* AgZn$_{2}$InS$_{4}$(102) (I-42m): DFT (r2SCAN) E$_{vac}$ − E$_{VBM}$ 5.93 eV
* Ni$_{8}$Al$_{2}$O$_{11}$(0001) (P-3m1): r²SCAN+U E$_{vac}$ − E$_{VBM}$ 4.13 eV
* BeSc$_{2}$S$_{4}$ (Pnma): DFT (r2SCAN) ΔH$_{f}$ -1.89 eV/atom
* Na$_{2}$Sr$_{4}$(O$_{2}$)$_{5}$ (P2$_{1}$/c): derived from HSE06, and from the study of self-trapping (r²SCAN, with the carrier's self-interaction removed), with any spin-orbit correction calculated conduction band minimum relative to the small hole polaron level, with any spin-orbit correction to E$_{g}$ 1.91 eV
* BaUO4 (Pbcm): r²SCANh calculated band gap 3.45 eV
* Te$_{4}$S$_{5}$ (C2): HSE06 with spin-orbit coupling calculated band gap 1.28 eV
* Ti3SiN2 (P63/mmc): DFT (r2SCAN) shear modulus 138 GPa, tensile modulus 342 GPa
* Co5Ga4Ge (P212121), (001) surface: RPBE DFT (RPBE) adsorption energy for H* -0.20 eV, DFT (RPBE) adsorption energy for Cl* -0.81 eV, RPBE adsorption energy of H relative to that of Cl 0.61 eV
* Cr$_{3}$B$_{2}$(041) (Cmmm): DFT (r2SCAN) surface formation energy 2.72 J m⁻²
* Mn$_{5}$Ru$_{6}$Sb$_{5}$ (I-4): DFT (r2SCAN) K$_{0}$ 145 GPa
* CN₂Nb₂W (No. 38): a learned potential, on a structure that the potential relaxed and DFT didn't MLIP-relaxed volume (no DFT relaxation) 10.58 A^3/atom, MLFF formation energy E$_{form}$ of the MLFF-optimised structure without DFT re-optimisation -0.863 eV/atom, ML-potential decomposition energy (negative if stable, structure relaxed by the potential and not by DFT) 50 meV per atom
* KBa$_{5}$PtBi$_{2}$ (Immm), no spin: r²SCAN+rVV10 calculated band gap 0.00 eV
* Cr$_{2}$GeO$_{6}$ (Pmn2$_{1}$): DFT (r2SCAN) ρ 5.36 g/cm3, energy relative to competing phases 9 meV per atom, cohesive energy 5.15 eV/atom, DOS at the Fermi level 0.08 per eV per atom
* Mg$_{3}$WN$_{4}$ (Pm): DFT (r2SCAN) shear modulus 66 GPa, tensile modulus 169 GPa
* Cd$_{2}$SCl$_{2}$ (P-3m1): r²SCAN+rVV10 shear modulus 17 GPa, tensile modulus 43 GPa
* Ti$_{4}$Al$_{2}$Bi (I4/mmm): DFT (r2SCAN) Wulff shape elongation 1, percentage area of the main crystallographic form in the equilibrium habit 50 %, average surface energy of the equilibrium crystal shape 1.04 J m⁻²